Computed values

Calculations on 6R-calcium digermanide (after r2SCAN structural relaxation) with LAK + Boltzmann transport with a constant mean free path (remark: not checked against measurements) yield a transverse ordinary magnetoresistance Δρ/ρ$_{0}$ (three-axis mean, B × mean free path = 100 T·nm) of 2.8 %, a transverse ordinary magnetoresistance Δρ/ρ$_{0}$ (three-axis mean, B × mean free path = 1000 T·nm) of 120 %, a longitudinal orbital MR ratio [ρ(B) − ρ(0)]/ρ(0) at Bℓ = 100 T nm, three-axis mean of 0.82 % and a longitudinal orbital MR ratio [ρ(B) − ρ(0)]/ρ(0) at Bℓ = 1000 T nm, three-axis mean of 18 %.
With r2SCAN + Boltzmann transport with a constant mean free path, we obtain for Y3Pt2Ga9 in Immm (r2SCAN structure, axes a < b < c) (remark: not checked against measurements) a transverse ordinary magnetoresistance Δρ/ρ$_{0}$ (three-axis mean, B × mean free path = 100 T·nm) of 2.0 %, a transverse ordinary magnetoresistance Δρ/ρ$_{0}$ (three-axis mean, B × mean free path = 1000 T·nm) of 50 %, a longitudinal orbital MR ratio [ρ(B) − ρ(0)]/ρ(0) at Bℓ = 100 T nm, three-axis mean of 0.95 % and a longitudinal orbital MR ratio [ρ(B) − ρ(0)]/ρ(0) at Bℓ = 1000 T nm, three-axis mean of 17 %.
With r2SCAN + Boltzmann transport with a constant mean free path, we obtain for elemental gallium-I (r2SCAN-relaxed structure, a < c < b) (remark: not checked against measurements) a transverse ordinary magnetoresistance Δρ/ρ$_{0}$ (three-axis mean, B × mean free path = 100 T·nm) of 4.7 %, a transverse ordinary magnetoresistance Δρ/ρ$_{0}$ (three-axis mean, B × mean free path = 1000 T·nm) of 76 %, a longitudinal orbital MR ratio [ρ(B) − ρ(0)]/ρ(0) at Bℓ = 100 T nm, three-axis mean of 1.8 % and a longitudinal orbital MR ratio [ρ(B) − ρ(0)]/ρ(0) at Bℓ = 1000 T nm, three-axis mean of 29 %.
With r2SCAN with spin–orbit coupling + Boltzmann transport with a constant mean free path, we obtain for Li$_{2}$AgSn in F-43m (after r2SCAN structural relaxation) (remark: not checked against measurements) a transverse ordinary magnetoresistance Δρ/ρ$_{0}$ (three-axis mean, B × mean free path = 100 T·nm) of 0.49 %, a transverse ordinary magnetoresistance Δρ/ρ$_{0}$ (three-axis mean, B × mean free path = 1000 T·nm) of 21 %, a longitudinal orbital MR ratio [ρ(B) − ρ(0)]/ρ(0) at Bℓ = 100 T nm, three-axis mean of 0.44 % and a longitudinal orbital MR ratio [ρ(B) − ρ(0)]/ρ(0) at Bℓ = 1000 T nm, three-axis mean of 17 %.
Calculations on antiperovskite La$_{3}$InC (after r2SCAN structural relaxation) with LAK + Boltzmann transport with a constant mean free path (remark: not checked against measurements) yield a transverse ordinary magnetoresistance Δρ/ρ$_{0}$ (three-axis mean, B × mean free path = 100 T·nm) of 6.9 %, a transverse ordinary magnetoresistance Δρ/ρ$_{0}$ (three-axis mean, B × mean free path = 1000 T·nm) of 120 %, a longitudinal orbital MR ratio [ρ(B) − ρ(0)]/ρ(0) at Bℓ = 100 T nm, three-axis mean of 3.8 % and a longitudinal orbital MR ratio [ρ(B) − ρ(0)]/ρ(0) at Bℓ = 1000 T nm, three-axis mean of 27 %.
Calculations on In2Bi in P63/mmc (r2SCAN structure) with PBEsol + Boltzmann transport with a constant mean free path (remark: not checked against measurements; without dispersion, so weakly bound layers or chains may lie too far apart) yield a transverse ordinary magnetoresistance Δρ/ρ$_{0}$ (three-axis mean, B × mean free path = 100 T·nm) of 4.5 %, a transverse ordinary magnetoresistance Δρ/ρ$_{0}$ (three-axis mean, B × mean free path = 1000 T·nm) of 81 %, a longitudinal orbital MR ratio [ρ(B) − ρ(0)]/ρ(0) at Bℓ = 100 T nm, three-axis mean of 1.8 % and a longitudinal orbital MR ratio [ρ(B) − ρ(0)]/ρ(0) at Bℓ = 1000 T nm, three-axis mean of 26 %.
Calculations on CaGa2Al2 in I4/mmm (r2SCAN structure) with HSE06 + Boltzmann transport with a constant mean free path (remark: not checked against measurements) yield a transverse ordinary magnetoresistance Δρ/ρ$_{0}$ (three-axis mean, B × mean free path = 100 T·nm) of 3.9 %, a transverse ordinary magnetoresistance Δρ/ρ$_{0}$ (three-axis mean, B × mean free path = 1000 T·nm) of 71 %, a longitudinal orbital MR ratio [ρ(B) − ρ(0)]/ρ(0) at Bℓ = 100 T nm, three-axis mean of 2.1 % and a longitudinal orbital MR ratio [ρ(B) − ρ(0)]/ρ(0) at Bℓ = 1000 T nm, three-axis mean of 22 %.
With PBEsol + Boltzmann transport with a constant mean free path, we obtain for HfCuGa in P63/mmc (r2SCAN structure) (remark: not checked against measurements; the lattice has imaginary phonons at 295 K in one or more functionals) a transverse ordinary magnetoresistance Δρ/ρ$_{0}$ (three-axis mean, B × mean free path = 100 T·nm) of 1.8 %, a transverse ordinary magnetoresistance Δρ/ρ$_{0}$ (three-axis mean, B × mean free path = 1000 T·nm) of 36 %, a longitudinal orbital MR ratio [ρ(B) − ρ(0)]/ρ(0) at Bℓ = 100 T nm, three-axis mean of 1.1 % and a longitudinal orbital MR ratio [ρ(B) − ρ(0)]/ρ(0) at Bℓ = 1000 T nm, three-axis mean of 17 %.
Calculations on Heusler ScPd2Sn in Fm-3m (r2SCAN structure) with r2SCAN with spin–orbit coupling + Boltzmann transport with a constant mean free path (remark: not checked against measurements) yield a transverse ordinary magnetoresistance Δρ/ρ$_{0}$ (three-axis mean, B × mean free path = 100 T·nm) of 0.97 %, a transverse ordinary magnetoresistance Δρ/ρ$_{0}$ (three-axis mean, B × mean free path = 1000 T·nm) of 33 %, a longitudinal orbital MR ratio [ρ(B) − ρ(0)]/ρ(0) at Bℓ = 100 T nm, three-axis mean of 0.78 % and a longitudinal orbital MR ratio [ρ(B) − ρ(0)]/ρ(0) at Bℓ = 1000 T nm, three-axis mean of 22 %.
Calculations on YMgAl in P-62m (after r2SCAN structural relaxation) with LAK + Boltzmann transport with a constant mean free path (remark: not checked against measurements) yield a transverse ordinary magnetoresistance Δρ/ρ$_{0}$ (three-axis mean, B × mean free path = 100 T·nm) of 2.1 %, a transverse ordinary magnetoresistance Δρ/ρ$_{0}$ (three-axis mean, B × mean free path = 1000 T·nm) of 91 %, a longitudinal orbital MR ratio [ρ(B) − ρ(0)]/ρ(0) at Bℓ = 100 T nm, three-axis mean of 0.55 % and a longitudinal orbital MR ratio [ρ(B) − ρ(0)]/ρ(0) at Bℓ = 1000 T nm, three-axis mean of 12 %.
With HSE06 + Boltzmann transport with a constant mean free path, we obtain for Rh$_{2}$B in Pnma (structure optimized with r2SCAN, axes chosen so that c > a > b) (remark: not checked against measurements) a transverse ordinary magnetoresistance Δρ/ρ$_{0}$ (three-axis mean, B × mean free path = 100 T·nm) of 2.2 %, a transverse ordinary magnetoresistance Δρ/ρ$_{0}$ (three-axis mean, B × mean free path = 1000 T·nm) of 47 %, a longitudinal orbital MR ratio [ρ(B) − ρ(0)]/ρ(0) at Bℓ = 100 T nm, three-axis mean of 0.85 % and a longitudinal orbital MR ratio [ρ(B) − ρ(0)]/ρ(0) at Bℓ = 1000 T nm, three-axis mean of 14 %.
Calculations on Nb$_{2}$CAs MAX phase (after r2SCAN structural relaxation) with LAK + Boltzmann transport with a constant mean free path (remark: not checked against measurements) yield a transverse ordinary magnetoresistance Δρ/ρ$_{0}$ (three-axis mean, B × mean free path = 100 T·nm) of 0.78 %, a transverse ordinary magnetoresistance Δρ/ρ$_{0}$ (three-axis mean, B × mean free path = 1000 T·nm) of 26 %, a longitudinal orbital MR ratio [ρ(B) − ρ(0)]/ρ(0) at Bℓ = 100 T nm, three-axis mean of 0.49 % and a longitudinal orbital MR ratio [ρ(B) − ρ(0)]/ρ(0) at Bℓ = 1000 T nm, three-axis mean of 14 %.
With HSE06 + Boltzmann transport with a constant mean free path, we obtain for TaBe$_{2}$ in Fd-3m (after r2SCAN structural relaxation) (remark: not checked against measurements) a transverse ordinary magnetoresistance Δρ/ρ$_{0}$ (three-axis mean, B × mean free path = 100 T·nm) of 0.86 %, a transverse ordinary magnetoresistance Δρ/ρ$_{0}$ (three-axis mean, B × mean free path = 1000 T·nm) of 34 %, a longitudinal orbital MR ratio [ρ(B) − ρ(0)]/ρ(0) at Bℓ = 100 T nm, three-axis mean of 0.49 % and a longitudinal orbital MR ratio [ρ(B) − ρ(0)]/ρ(0) at Bℓ = 1000 T nm, three-axis mean of 12 %.
With LAK + Boltzmann transport with a constant mean free path, we obtain for Li$_{2}$BaMg$_{2}$Ge$_{2}$ in R-3m (after r2SCAN structural relaxation) (remark: not checked against measurements; its Fermi surface is small, so slight doping could change this greatly) a transverse ordinary magnetoresistance Δρ/ρ$_{0}$ (three-axis mean, B × mean free path = 100 T·nm) of 6.8 %, a transverse ordinary magnetoresistance Δρ/ρ$_{0}$ (three-axis mean, B × mean free path = 1000 T·nm) of 280 %, a longitudinal orbital MR ratio [ρ(B) − ρ(0)]/ρ(0) at Bℓ = 100 T nm, three-axis mean of 2.4 % and a longitudinal orbital MR ratio [ρ(B) − ρ(0)]/ρ(0) at Bℓ = 1000 T nm, three-axis mean of 32 %.
Calculations on Hf$_{2}$PbC (hafnium lead carbide) in P6$_{3}$/mmc (after r2SCAN structural relaxation) with r2SCAN + Boltzmann transport with a constant mean free path (remark: not checked against measurements) yield a transverse ordinary magnetoresistance Δρ/ρ$_{0}$ (three-axis mean, B × mean free path = 100 T·nm) of 1.5 %, a transverse ordinary magnetoresistance Δρ/ρ$_{0}$ (three-axis mean, B × mean free path = 1000 T·nm) of 39 %, a longitudinal orbital MR ratio [ρ(B) − ρ(0)]/ρ(0) at Bℓ = 100 T nm, three-axis mean of 0.81 % and a longitudinal orbital MR ratio [ρ(B) − ρ(0)]/ρ(0) at Bℓ = 1000 T nm, three-axis mean of 12 %.
With PBEsol + Boltzmann transport with a constant mean free path, we obtain for MoNi$_{4}$ in I4/m (after r2SCAN structural relaxation) (remark: not checked against measurements) a transverse ordinary magnetoresistance Δρ/ρ$_{0}$ (three-axis mean, B × mean free path = 100 T·nm) of 1.1 %, a transverse ordinary magnetoresistance Δρ/ρ$_{0}$ (three-axis mean, B × mean free path = 1000 T·nm) of 33 %, a longitudinal orbital MR ratio [ρ(B) − ρ(0)]/ρ(0) at Bℓ = 100 T nm, three-axis mean of 0.63 % and a longitudinal orbital MR ratio [ρ(B) − ρ(0)]/ρ(0) at Bℓ = 1000 T nm, three-axis mean of 22 %.
Calculations on Zr$_{5}$CSb$_{3}$ in P6$_{3}$/mcm (after r2SCAN structural relaxation) with r2SCAN + Boltzmann transport with a constant mean free path (remark: not checked against measurements) yield a transverse ordinary magnetoresistance Δρ/ρ$_{0}$ (three-axis mean, B × mean free path = 100 T·nm) of 4.6 %, a transverse ordinary magnetoresistance Δρ/ρ$_{0}$ (three-axis mean, B × mean free path = 1000 T·nm) of 100 %, a longitudinal orbital MR ratio [ρ(B) − ρ(0)]/ρ(0) at Bℓ = 100 T nm, three-axis mean of 2.6 % and a longitudinal orbital MR ratio [ρ(B) − ρ(0)]/ρ(0) at Bℓ = 1000 T nm, three-axis mean of 39 %.
With LAK + Boltzmann transport with a constant mean free path, we obtain for NiPdSi in P-62m (after r2SCAN structural relaxation) (remark: not checked against measurements) a transverse ordinary magnetoresistance Δρ/ρ$_{0}$ (three-axis mean, B × mean free path = 100 T·nm) of 1.3 %, a transverse ordinary magnetoresistance Δρ/ρ$_{0}$ (three-axis mean, B × mean free path = 1000 T·nm) of 47 %, a longitudinal orbital MR ratio [ρ(B) − ρ(0)]/ρ(0) at Bℓ = 100 T nm, three-axis mean of 0.41 % and a longitudinal orbital MR ratio [ρ(B) − ρ(0)]/ρ(0) at Bℓ = 1000 T nm, three-axis mean of 11 %.
With PBEsol + Boltzmann transport with a constant mean free path, we obtain for LaRuSi$_{3}$ in I4mm (after r2SCAN structural relaxation) (remark: not checked against measurements) a transverse ordinary magnetoresistance Δρ/ρ$_{0}$ (three-axis mean, B × mean free path = 100 T·nm) of 0.55 %, a transverse ordinary magnetoresistance Δρ/ρ$_{0}$ (three-axis mean, B × mean free path = 1000 T·nm) of 23 %, a longitudinal orbital MR ratio [ρ(B) − ρ(0)]/ρ(0) at Bℓ = 100 T nm, three-axis mean of 0.15 % and a longitudinal orbital MR ratio [ρ(B) − ρ(0)]/ρ(0) at Bℓ = 1000 T nm, three-axis mean of 5.6 %.
Calculations on PtAg$_{3}$ in Pm-3m (after r2SCAN structural relaxation) with HSE06 + Boltzmann transport with a constant mean free path (remark: not checked against measurements) yield a transverse ordinary magnetoresistance Δρ/ρ$_{0}$ (three-axis mean, B × mean free path = 100 T·nm) of 1.6 %, a transverse ordinary magnetoresistance Δρ/ρ$_{0}$ (three-axis mean, B × mean free path = 1000 T·nm) of 24 %, a longitudinal orbital MR ratio [ρ(B) − ρ(0)]/ρ(0) at Bℓ = 100 T nm, three-axis mean of 0.20 % and a longitudinal orbital MR ratio [ρ(B) − ρ(0)]/ρ(0) at Bℓ = 1000 T nm, three-axis mean of 3.1 %.
With r2SCAN + Boltzmann transport with a constant mean free path, we obtain for Nb$_{2}$PdS$_{6}$ in C2/m (crystal structure from r²SCAN, cell edges b, c, a in order of increasing length) (remark: not checked against measurements; without dispersion, so weakly bound layers or chains may lie too far apart; it has a gap, or nearly one, in some functional, so may be no metal) a transverse ordinary magnetoresistance Δρ/ρ$_{0}$ (three-axis mean, B × mean free path = 100 T·nm) of 2.4 %, a transverse ordinary magnetoresistance Δρ/ρ$_{0}$ (three-axis mean, B × mean free path = 1000 T·nm) of 56 %, a longitudinal orbital MR ratio [ρ(B) − ρ(0)]/ρ(0) at Bℓ = 100 T nm, three-axis mean of 2.9 % and a longitudinal orbital MR ratio [ρ(B) − ρ(0)]/ρ(0) at Bℓ = 1000 T nm, three-axis mean of 50 %.
With r2SCAN with spin–orbit coupling + Boltzmann transport with a constant mean free path, we obtain for MoP$_{2}$ (molybdenum diphosphide) in Cmc2$_{1}$ (r2SCAN-relaxed structure, a < c < b) (remark: not checked against measurements) a transverse ordinary magnetoresistance Δρ/ρ$_{0}$ (three-axis mean, B × mean free path = 100 T·nm) of 0.48 %, a transverse ordinary magnetoresistance Δρ/ρ$_{0}$ (three-axis mean, B × mean free path = 1000 T·nm) of 27 %, a longitudinal orbital MR ratio [ρ(B) − ρ(0)]/ρ(0) at Bℓ = 100 T nm, three-axis mean of 0.073 % and a longitudinal orbital MR ratio [ρ(B) − ρ(0)]/ρ(0) at Bℓ = 1000 T nm, three-axis mean of 3.9 %.
Calculations on AlB2-type vanadium diboride in P6/mmm (after r2SCAN structural relaxation) with PBEsol + Boltzmann transport with a constant mean free path (remark: not checked against measurements) yield a transverse ordinary magnetoresistance Δρ/ρ$_{0}$ (three-axis mean, B × mean free path = 100 T·nm) of 0.36 %, a transverse ordinary magnetoresistance Δρ/ρ$_{0}$ (three-axis mean, B × mean free path = 1000 T·nm) of 16 %, a longitudinal orbital MR ratio [ρ(B) − ρ(0)]/ρ(0) at Bℓ = 100 T nm, three-axis mean of 0.17 % and a longitudinal orbital MR ratio [ρ(B) − ρ(0)]/ρ(0) at Bℓ = 1000 T nm, three-axis mean of 8.8 %.
With HSE06 + Boltzmann transport with a constant mean free path, we obtain for RbIn$_{4}$ in I4/mmm (after r2SCAN structural relaxation) (remark: not checked against measurements) a transverse ordinary magnetoresistance Δρ/ρ$_{0}$ (three-axis mean, B × mean free path = 100 T·nm) of 3.4 %, a transverse ordinary magnetoresistance Δρ/ρ$_{0}$ (three-axis mean, B × mean free path = 1000 T·nm) of 87 %, a longitudinal orbital MR ratio [ρ(B) − ρ(0)]/ρ(0) at Bℓ = 100 T nm, three-axis mean of 1.3 % and a longitudinal orbital MR ratio [ρ(B) − ρ(0)]/ρ(0) at Bℓ = 1000 T nm, three-axis mean of 19 %.